Calculations on RbAgO₂ (Cmcm, orthorhombic) with r2SCAN meta-GGA yield an enthalpy of formation of -0.76 eV per atom.

With r²SCAN+D3(BJ), we obtain for W₄C₃ (I4/mmm, tetragonal) a volume of 11.2 Å³ per atom.

Calculations on Hf4Au4InGa3 (P-43m) (at 3 GPa) with PET-OMAD-S (machine-learned potential) yield a volume of 19.8 Å³ per atom.

With r2SCAN meta-GGA, we obtain for CdAg₂TiS₄ (I4̄, tetragonal) a frequency of the lowest Γ-point optical mode (negative values denote imaginary frequencies) of 31.67 cm-1.